Simulation summary

Compound & Space group & System & Theory & Remark & Result \\
\hline
HfO$_4$V(001) surface & P2$_1$/c & 14.6 Å slab & HSE06 & - & maximum local spin moment 1.644 μ_B \\
Al$_8$Ru & - & slab cut parallel to the (100) plane, ~13 Å thick ({110} of the parent cubic lattice), outermost Al replaced by Ti & HISS & doubtful & workfunction 3.4 eV \\
AuSiY & P$\bar{6}$m2 & neutral Si-on-Au antisite (SiAu), supercell size: 36 atoms, reference: pure elements & MS1 & doubtful: it includes the strain energy of another functional's geometry & formation energy E$_f$ 0.9 eV \\
Pd$_4$TiV & C2/m & - & RPA@r²SCAN & - & mixing enthalpy with respect to Immm VPd$_2$ and Immm TiPd$_2$ -10.28 meV per atom \\
La3Pt2NiSn3 & P-62m & (10-10) surface, 6.6 Å film & HSE06 & - & workfunction 2.7 eV \\
Bi$_2$MgSr$_2$(110) surface & Cmc2$_1$ & 4.7 Å slab & r²SCAN+D3(BJ)-ATM & - & EA 2.5 eV \\
laitakarite (Bi4Se3) & R-3m & Te substituting for Se (3-fold site), 1 in 12 & LDA & - & ΔE$_{sub}$ 0.2 eV \\
AgCrSe$_3$Sr & P2$_1$/m & - & TASK & - & maximum local spin moment 3.561 μ_B \\